formula; space group; method; remark; result; lab value
In₃Ni₂Mg₂; C2/m; DFT (r2SCAN); -; volume 18.7 A^3/atom; -
Sn₇Rh₅; I4mm; DFT (r2SCAN); -; "modulus of rigidity (G) 60.7 GPa; tensile modulus 158 GPa; Poisson's coefficient ν 0.30; crystal density 9.46 g/cc; bulk modulus of elasticity 132 GPa; universal anisotropy 0.14"; -
MnTe₆O₁₃; R3̄; r2SCAN+U; -; "AFM–PM transition temperature TN 11 K; mean-field ordering temperature 15 K; Weiss temperature θW -15 K; magnon bandwidth W 1.6 meV; maximum magnon velocity 1.0 km/s; minimum spin-wave velocity 0.74 km/s"; -
Bi₃Rh₂; R3̄c; DFT (r2SCAN); -; Fermi-level density of states g(EF) in the presence of SOC 0.61 per eV per atom; -
YHBrCl; P-6m2; r2SCAN+rVV10 shifted to the HSE06 gap; -; "refractive index for 589 nm light polarised normal to the c axis 2.10; n (E ∥ c, λ = 589 nm) 2.00"; -
GaPO4; C2221; DFT (r2SCAN); -; "modulus of rigidity (G) 25.2 GPa; tensile modulus 52.5 GPa; Poisson's coefficient ν 0.04; crystal density 3.27 g/cc; bulk modulus of elasticity 19.0 GPa; universal anisotropy 1.4"; density 3.26 g/cm³ (orthorhombic (pseudotetragonal), metastable modification, X-ray density)
Au₂BaGe; I4̄m2; DFT (r2SCAN); -; worst-axis ρ0λ 37.0 ×10⁻¹⁶ Ω m²; -
Dy2Cu12Ga5; R-3m; DFT (r2SCAN); -; "5d-projected electron count per Dy site in the occupied bands 2.3; Dy 5d-band center vs. EF (occupied states) -2.45 eV; 3d-projected electron count per Cu site in the occupied bands 9.7; Cu 3d-band center vs. EF (occupied states) -3.21 eV; 4s-projected electron count per Ga site in the occupied bands 1.1; Ga 4s-band center vs. EF (occupied states) -7.23 eV"; -
Rb2CmTe3O12; C2/m; hybrid DFT (HSE06); -; "calculated minimum direct energy gap 1.68 eV; calculated energy gap including spin-orbit interaction 1.59 eV"; -
PaLi₂Rb₂S₄; C2/m; r2SCAN+rVV10; -; "4p-projected electron count per Rb site in the occupied bands 6.0; occupied Rb 4p band center relative to the valence band maximum -12.16 eV; 6d-projected electron count per Pa site in the occupied bands 2.4; 5f-projected electron count per Pa site in the occupied bands 1.8; occupied Pa 5f band center relative to the valence band maximum -1.23 eV; 3p-projected electron count per S site in the occupied bands 4.9"; -
Am₃O₃S; R3̄; DFT (r2SCAN); -; "mean Bader charge on americium atoms 1.79 e; mean Bader charge on oxygen atoms -1.34 e; mean Bader charge on sulfur atoms -1.35 e"; -
AlNa₃Br₆; Cmc2₁; r2SCAN+rVV10; -; ΔHf -1.53 eV/atom; -
InScY₄; P2₁/m; DFT (r2SCAN); -; "4d-projected electron count per Y site in the occupied bands 2.1; Y 4d-band center vs. EF (occupied states) -1.04 eV; 3d-projected electron count per Sc site in the occupied bands 1.7; Sc 3d-band center vs. EF (occupied states) -0.79 eV; 5s-projected electron count per In site in the occupied bands 1.2; In 5s-band center vs. EF (occupied states) -5.67 eV"; -
NdP; Fm-3m; hybrid DFT (HSE06); 4f levels left out; calculated energy band gap 0.00 eV; -
CaBi2; I41/amd; r2SCAN+rVV10; -; "modulus of rigidity (G) 19.5 GPa; tensile modulus 50.8 GPa; Poisson's coefficient ν 0.31; crystal density 8.30 g/cc; bulk modulus of elasticity 42.4 GPa; universal anisotropy 0.62"; -
InTa4Te6Se2; Imm2; r2SCAN+rVV10; -; "effective valence band density of states (300 K) 2.4e+20 per cm³; E(VB) − E(VB−1) in the spin channel of the valence-band maximum 0.31 eV; separation of the valence-band edges of the two spin channels 0.26 eV"; -